Formula  System  Method  Remark  Mean ICOHP of the intact back bonds to Pt before the modification (lifted surface Pt bonded to 4 O of the added atoms) [eV]  Mean ICOHP of the intact back bonds to Pt after the modification (lifted surface Pt bonded to 4 O of the added atoms) [eV]
platinum (111) surface, bare before adsorption, with 7.5 × 10¹⁴ O atoms/cm² adsorbed  0.80 nm² supercell  r²SCAN+rVV10  a rebuilt layer, which a real surface needn't reach; from a provisional projection; r2SCAN+rVV10's magnetism here may be an artefact  -1.17  -0.16